Computed values

MgZnO2 (Pmc21), Ga on Mg's site, an ordered alloy
functional: r²SCAN
minimum Ga–O interatomic distance in charge state +1: 1.86 angstrom
off-center displacement of Ga (charge state +1): 0.02 angstrom

hexagonal La<sub>2</sub>O<sub>3</sub> (P-3m1, no. 164), point defect Ga<sub>La</sub>
functional: HSE06
minimum Ga–O interatomic distance in charge state +3: 1.84 angstrom
off-center displacement of Ga (charge state +3): 0.54 angstrom
minimum Ga–O interatomic distance in charge state +2: 1.84 angstrom
off-center displacement of Ga (charge state +2): 0.56 angstrom
minimum Ga–O interatomic distance in charge state 0: 1.86 angstrom
off-center displacement of Ga (charge state 0): 0.78 angstrom